Task: estimate the ωB97X-D3(BJ) result for the transition state of the gas-phase ligand exchange Pt(MeCp)(CH3)3 + AlH3 → PtH(MeCp)(CH3)2 + AlH2(CH3) (singlet pathway, elementary step 1 of 2).
Answer: d(Al–C) for the bond formed by the reaction 2.36 Å and Al-C Mayer bond order (bond formed by the reaction) 0.33

Q: What does r2SCAN give for H interstitial defect in amorphous InGaZnO4, cooling rate = 270 K/ps (q = -1, H–In = 1.75 Å, H–Zn = 1.99 Å, nearest O at 2.52 Å from H) (remark: a learned potential made the glass; this method's wavenumbers just missed their lab check)?
A: The frequency of the highest harmonic H mode is 1653 cm⁻¹ and the Bader charge of H is -0.38 e.

Task: estimate the PBE0-D3(BJ)//ωB97X-D3(BJ) result for the gas-phase dissociative electron attachment e⁻ + WCp(NO) → WCp⁻ + NO (remark: not checked against measurements; a ground state's spin is unsure).
Answer: thermochemical threshold at 0 K 3.25 eV

Task: estimate the ωB97X-D3(BJ) result for gaseous AlH(iPr)⁻ (singlet, anion of: hydrido(isopropyl)aluminium).
Answer: distance from the aluminum centre to a ligand hydrogen atom 1.703 Å, distance from the aluminum centre to a ligand carbon atom 2.066 Å and C–Al–H angle 94 deg

Task: estimate the LAK result for W2NiP3 (C2/m, No. 12) (r2SCAN-relaxed structure, b < c < a).
Answer: vF (Fermi-surface average) 3.73 ×10⁵ m/s

Task: estimate the ωB97M-V without VV10//ωB97X-D3(BJ) result for gaseous AlCl2(PH3) (name: dichloro(phosphine)aluminium).
Answer: electric dipole moment 4.96 D

Task: estimate the scalar-relativistic r2SCAN result for a single gas-phase pair of neutral B and Pd atoms (μ < 0 if Pd is δ−, lowest-energy electronic solution found).
Answer: electric dipole moment μ(r = 1.5 Å) 0.78 D

Q: What does transition-state theory on r2SCAN+rVV10 give for the reaction [C6H6N]* + MoOF4 → F* + [C6H6N]MoOF3 at a full inhibitor layer of aniline (bound by aniline + OH* → C6H6N* + H2O; 4.5 per nm²) on amorphous Al2O3 with 7.2 OH per nm² (1.11 nm² cell, gas at 10 Pa) (remark: not checked against measurements; from a constrained structure, not a true saddle; one patch of a glass that a learned potential made; the slab has a lower form; the top may be a constrained point on the way into the layer; with estimated vibrations)?
A: The kB T² d ln k/dT for the reaction from the adsorbed state at 400 °C is 0.81 eV, the log10 of the forward prefactor in s⁻¹ at 400 °C, with the adsorbed state as the initial state is 12.2, the log k (base 10, k in s⁻¹) for the surface reaction from the adsorbed state at 400 °C is 6.1 and the log10 of the reaction probability per surface collision at 400 °C is -7.4.